Pca2₁ ZrO$_{2}$ with Ca on 3.12% and Mo on 3.12% of the cation sites (fully relaxed (zero stress), one Zr$_{30}$CaMoO$_{64}$ SQS realization, single ferroelectric domain, Voigt axes 1 ∥ long lattice vector and 3 ∥ P counted from fluorite) was studied in DFT-LDA (remark: not checked against measurements), where its elastic constant C$_{11}$ equals 377 GPa, its elastic constant C$_{22}$ equals 378 GPa, its elastic constant C$_{33}$ equals 357 GPa, its elastic constant C$_{23}$ equals 128 GPa, its elastic constant C$_{13}$ equals 120 GPa and its elastic constant C$_{12}$ equals 154 GPa. Within a collision-limit estimate on ωB97M-V//PBE0-D3(BJ) with Lindemann falloff, the gas-phase reaction Al(dmap)Cl2 → Al(dmap)Cl + Cl (dmap: 1-dimethylamino-2-propoxide) (remark: not checked against measurements) is found to have a log10 of an upper bound on the rate constant in s⁻¹ at 300 °C, in 100 Pa of N$_{2}$ of -31.9. Within PBEsol (partly with r²SCAN force constants) + T-matrix and Boltzmann transport, the point defect $\mathrm{Sb_{In}}$ in InAs (+2 charge state, excluding phonon scattering by free carriers) (remark: the same calculation in r2SCAN missed its lab check on dopants that give free carriers; the defect's scattering is probably a little low; the host's gap nearly or wholly closes in this functional) is found to have a n$_{defect}$ for a 10% reduction in κ$_{L}$ at 300 K of 3.3e+19 cm⁻³ and a n$_{defect}$ for a 50% reduction in κ$_{L}$ at 300 K of 9.1e+20 cm⁻³. delta-Ni$_{2}$Al$_{3}$ was studied in r²SCAN+rVV10//rev-vdW-DF2, where its heat of formation at 298 K from harmonic phonons equals -0.626 eV per atom. An O atom (bonded to 2 In and 1 Ga; 3.13 Å from the defect) at an O vacancy holding one H (charge +1; as H on metal; the missing O was bonded to 3 In and 1 Ga; nearest metals Ga at 1.9 Å, In at 2.2 Å, In at 2.5 Å, In at 2.8 Å and In at 3.2 Å) in amorphous InGaO_x (In/Ga = 1/1) was studied in r2SCAN meta-GGA (remark: not checked against measurements; a learned potential made the glass; without the cell's charged background, about 0.2 eV higher per unit of positive charge; with the core hole its sign may differ), where its O 1s XPS binding energy shift (initial-state approximation) referenced to the mean of all O sites in the defect-free film equals 0.69 eV and its O 1s binding energy shift without final-state effects, relative to the same atom in the absence of the defect equals 0.14 eV. Within HSE06 ΔSCF on r²SCAN geometries, an O atom (neighbours Ga at 1.82 Å (which has 4 O), Ga at 1.88 Å (4 O), In at 2.28 Å (6 O); 2.59 Å from the defect) at an O vacancy (charge 0; the missing O was bonded to 2 In and 1 Ga; nearest metals In at 1.7 Å, In at 2.1 Å, Ga at 2.4 Å, Ga at 3.1 Å and Ga at 3.4 Å) in a-InGaZnO$_{4}$ (cooling rate 270 K/ps) (remark: not checked against measurements; a learned potential made the glass; the structure isn't a minimum in HSE06) is found to have an O 1s chemical shift in binding energy, referenced to the average of all O sites in the defect-free film of 0.70 eV. The $\mathrm{H_{i}}$–$\mathrm{H_{i}}$ center in beta-Si$_{3}$N$_{4}$ (charge 0, atom: N with 3 Si at 1.73 to 1.74 Å, 2.5 Å from the defect) was studied in r2SCAN meta-GGA, where its net Bader charge on N in the ground state equals -2.31 e and its change in N Bader charge relative to the perfect crystal equals 0.00 e. SiCl$_{4}$ on 1 ML fcc-site H preadsorbed on Ru(0001) (adsorbed as the whole molecule, 0.99 per square nanometre) was studied in r²SCAN+rVV10, where its minimum nonbonded Cl(ads)···Ru(surf) distance equals 3.90 Å and its largest change in silicon-chlorine bond length on adsorption equals 0.001 Å. Within HSE06 hybrid DFT, tetragonal Sc$_{2}$Ir$_{5}$SiB$_{2}$ (P4/mbm) (r2SCAN lattice parameters and atomic positions) is found to have a ballistic conductance per unit area across the (001) plane of 0.557 ×10¹⁵ S/m², a ballistic conductance per unit area across the (100) plane of 0.163 ×10¹⁵ S/m², a ballistic conductance per unit area across the (110) plane of 0.165 ×10¹⁵ S/m², a ballistic conductance per unit area across the (101) plane of 0.528 ×10¹⁵ S/m² and a ballistic conductance per unit area across the (111) plane of 0.503 ×10¹⁵ S/m². H2O adsorbed on a full inhibitor layer of pivalic acid (bound by tBuCOOH + OH* → C5H9O2* + H2O; 2.8 per nm²) on a-SiO$_{2}$ slab with 4.1 surface OH per nm² (1.45 nm² supercell, gas pressure 10 Pa) was studied in transition-state theory on rev-vdW-DF2//r²SCAN+rVV10 (remark: r2SCAN+rVV10 missed its lab check on layers' densities and losses; one patch of a glass that a learned potential made; the slab has a lower form), where its log₁₀ of the equilibrium fractional surface coverage of the undissociated molecule at 250 °C, reactions excluded equals -6.5. the transition state of the gas-phase oxidative addition Ru(C6H6) + CH3OH → RuH(C6H6)(CH3O) (singlet path) was studied in ωB97X-D3(BJ), where its interatomic distance R(O-H) of the cleaving bond equals 1.20 Å, its breaking-bond O-H MBO equals 0.49, its r(Ru–O) for the bond being formed equals 2.16 Å, its Mayer bond order of the developing ruthenium–oxygen bond equals 0.35, its r(Ru–H) for the bond being formed equals 1.73 Å and its Mayer bond order of the developing ruthenium–hydrogen bond equals 0.49. Within r2SCAN meta-GGA, β-Ga$_{2}$O$_{3}$:Tl (C2/m) with [Tl] = 3.2×10²¹ cm⁻³ (8.33% of the Ga sites) (periodic array of neutral dopants, site beside 6 O, at the undoped r2SCAN lattice, site symmetry m) (remark: not checked against measurements) is found to have a lattice strain along a if the cell were freed of 1.138 %, a lattice strain along b if the cell were freed of 1.733 %, a lattice strain normal to a and b if the cell were freed of 0.816 %, a fractional lattice constant change divided by dopant number density of 3.88 Å³ and a calculated strain-induced band-gap shift (dopant lattice strain only) of -0.292 eV. Within r²SCAN+rVV10, HfO$_{2}$ in the tetragonal P42/nmc structure with Al replacing 6.25% of the cations, charge-balanced by vacancies on 1.56% of the O sites (lattice-matched to the polar phase's (111) plane under 0% biaxial strain, own minimum-energy orientation, cation disorder from a single Hf$_{30}$Al$_{2}$O$_{63}$ SQS) (remark: the tetragonal cell is distorted, and is tetragonal only on average) is found to have a V per cation of 33.08 Å³ and a (σ$_{xx}$ + σ$_{yy}$)/2 with z along the plane normal, tensile positive of 1.2 GPa. An O atom (bonded to 3 Ga; 3.12 Å from the defect) at an O vacancy (charge +2; the missing O was bonded to 3 Ga; nearest metals Ga at 2.4 Å, Ga at 2.4 Å, Ga at 3.0 Å, Ga at 3.2 Å and Ga at 3.5 Å) in amorphous Ga$_{2}$O$_{3}$ was studied in HSE06 on r²SCAN geometries (remark: such values missed their lab check; a learned potential made the glass; includes a lasting rearrangement of the glass), where its C_Q(¹⁷O) equals 3.75 MHz. Within HSE06 hybrid DFT, C on Si's site next to interstitial F in diamond cubic Si (Fd-3m) (charge 0, spin 1/2, about Cs symmetry, nucleus: Si with 4 Si at 2.35 to 2.41 Å, 4.17 Å from the atom with the most spin, mean of 2 alike) (remark: this charge is never the stable one; probably depends on the cell's size; the isotropic part lacks core polarization) is found to have a ²⁹Si principal hyperfine coupling constant (smallest in magnitude) of -26.6 MHz, a ²⁹Si hyperfine parameter A$_{2}$ (principal values ordered by magnitude) of -27.0 MHz and a ²⁹Si principal hyperfine coupling constant of largest magnitude of -27.8 MHz. Within LAK on r²SCAN geometries, an In atom (neighbours O at 2.11, 2.16, 2.18, 2.23, 2.31 and 2.36 Å; nearest metal Zn at 2.95 Å; 4.38 Å from the defect) at an O vacancy (charge +1; the missing O was bonded to 1 In, 1 Ga and 1 Zn; nearest metals Ga at 1.8 Å, Zn at 2.1 Å, In at 2.4 Å, Zn at 3.3 Å and Zn at 3.8 Å) in amorphous In-Ga-Zn-O (In:Ga:Zn = 5:1:6) (remark: a learned potential made the glass; it may ionize in a larger cell; this form is never the stable one in HSE06) is found to have a spin-up minus spin-down s-electron count in the atomic PAW sphere of 0.002 electrons, a p-orbital spin population in the atom's PAW sphere of 0.001 electrons and a d component of the site-projected spin magnetisation (PAW sphere) of 0.000 electrons.